Simulation summary

Calculations on a Ga atom (bonded to 4 O; 3.21 Å from the defect) at an O vacancy (charge +2; the missing O was bonded to 3 Ga; nearest metals Ga at 1.6 Å, Ga at 2.3 Å, Ga at 3.0 Å, Ga at 3.2 Å and Ga at 3.3 Å) in a-In–Ga–Zn–O with cation ratio In:Ga:Zn = 1:4:1 with HSE06 on r2SCAN geometries (remark: such values missed their lab check; a learned potential made the glass; includes a lasting rearrangement of the glass) yield a quadrupole coupling C_Q of ⁷¹Ga of 13.6 MHz.

With r2SCAN with semicore states, we obtain for a Ga atom (bonded to 5 O at 1.82 to 2.04 Å) in amorphous Ga-Zn-O with Ga:Zn = 5:1 (quenched sample no. 3, free of defects) (remark: such values missed their lab check; a learned potential made the glass) a quadrupole coupling C_Q of ⁷¹Ga of -16.7 MHz.

Calculations on a Ga atom (bonded to 4 O at 1.80 to 1.93 Å) in amorphous Ga-Zn oxide (Ga:Zn = 2:1) (defect-free, quenched sample 7) with LAK on r2SCAN geometries (remark: such values missed their lab check; a learned potential made the glass) yield a quadrupole coupling C_Q of ⁷¹Ga of -17.5 MHz.

Calculations on a Ga atom (bonded to 5 O; 3.49 Å from the defect) at an O vacancy holding one H (charge +1; as H on metal; the missing O was bonded to 1 In and 2 Ga; nearest metals Ga at 1.9 Å, Ga at 2.1 Å, In at 2.2 Å, Ga at 3.6 Å and Ga at 3.6 Å) in amorphous In-Ga-O with In:Ga = 1:5 with HSE06 on r2SCAN geometries (remark: such values missed their lab check; a learned potential made the glass) yield a quadrupole coupling C_Q of ⁷¹Ga of 18.6 MHz.

With HSE06 on r2SCAN geometries, we obtain for a Ga atom (bonded to 5 O; 3.82 Å from the defect) at interstitial H (charge -1; as H on metal; nearest metals Ga at 1.6 Å, Ga at 2.5 Å, Ga at 3.0 Å, Ga at 3.2 Å and Ga at 3.3 Å) in non-crystalline Ga<sub>2</sub>O<sub>3</sub> (remark: such values missed their lab check; a learned potential made the glass; usually not the lowest form at this charge; includes a lasting rearrangement of the glass) a quadrupole coupling C_Q of ⁷¹Ga of 11.7 MHz.